DFT results

When K2Pt(CN)4I2 (P21/c) is calculated with r2SCAN, the number of 2p electrons per nitrogen atom in filled states is 3.6, the normalized first moment of the occupied N 2p projected density of states about the VBM is -3.00 eV, the number of 5p electrons per iodine atom in filled states is 5.2 and the normalized first moment of the occupied I 5p projected density of states about the VBM is -1.02 eV.